Calculated properties

alpha-Al2O3 (R-3c), Ga on Al's site next to a vacancy of O, charge -1, spin 1/2, about C1 symmetry, nucleus: Al with 5 O at 1.79 to 2.09 Å, 2.51 Å from the atom with the most spin
functional: PBEsol on HSE06 geometries
remark: the sign means little, as η is near 1
aluminum-27 nuclear quadrupole coupling eQV_zz/h: -4.81 MHz

AlN, Zr dopant on an Al site next to a Sc dopant on an Al site, charge -1, spin 1, about Cs symmetry, nucleus: Al with 4 N at 1.80 to 1.91 Å, 3.2 Å from the atom with the most spin, mean of 2 alike
functional: HSE06
aluminum-27 nuclear quadrupole coupling eQV_zz/h: -4.50 MHz
η_EFG: 0.83
Voronoi spin population of the atom: 0.013 electrons
spin-up minus spin-down s occupation in the atom's PAW sphere: 0.002 electrons
l = 1 component of the spin population in the atom's PAW sphere: 0.004 electrons
d-orbital spin population in the atom's PAW sphere: 0.002 electrons